DFT results

[collision-limit rate theory on PW6B95-D3(BJ)//ωB97X-D3(BJ)] vapor-phase conversion of AlF₃ and GeH₄ into AlHF₂ and GeH₃F by exchange of ligands (remark: not checked against measurements; no saddle was found, and the real rate may be far lower): log10 rate constant (upper bound, cm3 molecule-1 s-1, 100 °C, high-P limit) = -23.5, log10 rate constant (upper bound, cm3 molecule-1 s-1, 200 °C, high-P limit) = -20.3, log10 rate constant (upper bound, cm3 molecule-1 s-1, 300 °C, high-P limit) = -18.1, log10 rate constant (upper bound, cm3 molecule-1 s-1, 400 °C, high-P limit) = -16.6
[collision-limit rate theory on ωB97M-V//ωB97X-D3(BJ)] gas-phase ligand exchange Co(tmeda)Cl2 + SiH3N(CH3)2 → Co(N(CH3)2)(tmeda)Cl + SiH3Cl, tmeda: tetramethylethylenediamine (remark: not checked against measurements; no saddle was found, and the real rate may be far lower): log10 rate constant (upper bound, cm3 molecule-1 s-1, 100 °C, high-P limit) = -23.5, log10 rate constant (upper bound, cm3 molecule-1 s-1, 200 °C, high-P limit) = -20.7, log10 rate constant (upper bound, cm3 molecule-1 s-1, 300 °C, high-P limit) = -18.8, log10 rate constant (upper bound, cm3 molecule-1 s-1, 400 °C, high-P limit) = -17.5
[collision-limit rate theory on PW6B95-D3(BJ)//ωB97X-D3(BJ)] vapor-phase conversion of TaH(CH₃O)₄ and AlH₃ into TaH₂(CH₃O)₃ and AlH₂(CH₃O) by exchange of ligands (remark: not checked against measurements; no saddle was found, and the real rate may be far lower; the pair may be trapped as a complex): log10 rate constant (upper bound, cm3 molecule-1 s-1, 100 °C, high-P limit) = -9.6, log10 rate constant (upper bound, cm3 molecule-1 s-1, 200 °C, high-P limit) = -9.4, log10 rate constant (upper bound, cm3 molecule-1 s-1, 300 °C, high-P limit) = -9.3, log10 rate constant (upper bound, cm3 molecule-1 s-1, 400 °C, high-P limit) = -9.3
[collision-limit rate theory on r2SCAN-D4//ωB97X-D3(BJ)] gas-phase reaction of RhCl(CO)₂ with SiHCl₃ giving the oxidative-addition product RhH(SiCl₃)Cl(CO)₂ (remark: the same calculation in ωB97M-V missed its lab check on rates; no saddle was found, and the real rate may be far lower; may be far slower at low pressure): log10 rate constant (upper bound, cm3 molecule-1 s-1, 100 °C, high-P limit) = -9.6, log10 rate constant (upper bound, cm3 molecule-1 s-1, 200 °C, high-P limit) = -9.6, log10 rate constant (upper bound, cm3 molecule-1 s-1, 300 °C, high-P limit) = -9.5, log10 rate constant (upper bound, cm3 molecule-1 s-1, 400 °C, high-P limit) = -9.5
[collision-limit rate theory on ωB97M-V//ωB97X-D3(BJ)] protonolysis reaction ScBr₃ + (CH₃)₂NNH₂ → Sc(CH₃N(CH₃)NH)Br₂ + HBr in the gas phase (remark: this method missed its lab check on rates; no saddle was found, and the real rate may be far lower; the pair may be trapped as a complex): log10 rate constant (upper bound, cm3 molecule-1 s-1, 100 °C, high-P limit) = -11.5, log10 rate constant (upper bound, cm3 molecule-1 s-1, 200 °C, high-P limit) = -11.3, log10 rate constant (upper bound, cm3 molecule-1 s-1, 300 °C, high-P limit) = -11.1, log10 rate constant (upper bound, cm3 molecule-1 s-1, 400 °C, high-P limit) = -11.0
[collision-limit rate theory on ωB97M-V//ωB97X-D3(BJ)] the gas-phase ligand exchange MoH2Cl3 + BH3 → MoH3Cl2 + BH2Cl (remark: not checked against measurements; no saddle was found, and the real rate may be far lower; the pair may lose H2 instead): log10 rate constant (upper bound, cm3 molecule-1 s-1, 100 °C, high-P limit) = -9.4, log10 rate constant (upper bound, cm3 molecule-1 s-1, 200 °C, high-P limit) = -9.4, log10 rate constant (upper bound, cm3 molecule-1 s-1, 300 °C, high-P limit) = -9.3, log10 rate constant (upper bound, cm3 molecule-1 s-1, 400 °C, high-P limit) = -9.3
[collision-limit rate theory on PW6B95-D3(BJ)//ωB97X-D3(BJ)] gas-phase protolysis Rh(hfac)(CO)2 + HN(CH3)2 → Rh(N(CH3)2)(CO)2 + Hhfac, Hhfac: hexafluoroacetylacetone (enol), hfac: hexafluoroacetylacetonate (remark: the same calculation in ωB97M-V missed its lab check on rates; no saddle was found, and the real rate may be far lower): log10 rate constant (upper bound, cm3 molecule-1 s-1, 100 °C, high-P limit) = -29.0, log10 rate constant (upper bound, cm3 molecule-1 s-1, 200 °C, high-P limit) = -24.5, log10 rate constant (upper bound, cm3 molecule-1 s-1, 300 °C, high-P limit) = -21.6, log10 rate constant (upper bound, cm3 molecule-1 s-1, 400 °C, high-P limit) = -19.5
[collision theory for hard spheres 5 Å across] gas-phase reaction of Ru(CO)₄ with HBr giving the oxidative-addition product RuHBr(CO)₄ (remark: not checked against measurements; no saddle was found, and the real rate may be far lower; may be far slower at low pressure): log10 rate constant (upper bound, cm3 molecule-1 s-1, 100 °C, high-P limit) = -9.5, log10 rate constant (upper bound, cm3 molecule-1 s-1, 200 °C, high-P limit) = -9.5, log10 rate constant (upper bound, cm3 molecule-1 s-1, 300 °C, high-P limit) = -9.4, log10 rate constant (upper bound, cm3 molecule-1 s-1, 400 °C, high-P limit) = -9.4
[collision-limit rate theory on PW6B95-D3(BJ)//ωB97X-D3(BJ)] the gas-phase ligand exchange TiH3I + AlH3 → TiH4 + AlH2I (remark: not checked against measurements; no saddle was found, and the real rate may be far lower; the pair may be trapped as a complex): log10 rate constant (upper bound, cm3 molecule-1 s-1, 100 °C, high-P limit) = -16.3, log10 rate constant (upper bound, cm3 molecule-1 s-1, 200 °C, high-P limit) = -14.9, log10 rate constant (upper bound, cm3 molecule-1 s-1, 300 °C, high-P limit) = -13.9, log10 rate constant (upper bound, cm3 molecule-1 s-1, 400 °C, high-P limit) = -13.2
[collision-limit rate theory on PBE0-D3(BJ)//ωB97X-D3(BJ)] vapor-phase conversion of TaH₂(CH₃O)₃ and BH₃ into TaH₃(CH₃O)₂ and BH₂OCH₃ by exchange of ligands (remark: not checked against measurements; no saddle was found, and the real rate may be far lower; the pair may be trapped as a complex): log10 rate constant (upper bound, cm3 molecule-1 s-1, 100 °C, high-P limit) = -9.2, log10 rate constant (upper bound, cm3 molecule-1 s-1, 200 °C, high-P limit) = -9.2, log10 rate constant (upper bound, cm3 molecule-1 s-1, 300 °C, high-P limit) = -9.1, log10 rate constant (upper bound, cm3 molecule-1 s-1, 400 °C, high-P limit) = -9.1
[collision-limit rate theory on PW6B95-D3(BJ)//ωB97X-D3(BJ)] protonolysis reaction NiClF(g) + HF(g) → NiF₂(g) + HCl(g) (remark: the same calculation in ωB97M-V missed its lab check on rates; no saddle was found, and the real rate may be far lower): log10 rate constant (upper bound, cm3 molecule-1 s-1, 100 °C, high-P limit) = -16.5, log10 rate constant (upper bound, cm3 molecule-1 s-1, 200 °C, high-P limit) = -14.9, log10 rate constant (upper bound, cm3 molecule-1 s-1, 300 °C, high-P limit) = -13.9, log10 rate constant (upper bound, cm3 molecule-1 s-1, 400 °C, high-P limit) = -13.2
[collision-limit rate theory on ωB97M-V//ωB97X-D3(BJ)] gas-phase ligand exchange ScCp2Cl + SiH3N(CH3)2 → Sc(N(CH3)2)Cp2 + SiH3Cl (remark: not checked against measurements; no saddle was found, and the real rate may be far lower): log10 rate constant (upper bound, cm3 molecule-1 s-1, 100 °C, high-P limit) = -24.2, log10 rate constant (upper bound, cm3 molecule-1 s-1, 200 °C, high-P limit) = -21.5, log10 rate constant (upper bound, cm3 molecule-1 s-1, 300 °C, high-P limit) = -19.7, log10 rate constant (upper bound, cm3 molecule-1 s-1, 400 °C, high-P limit) = -18.4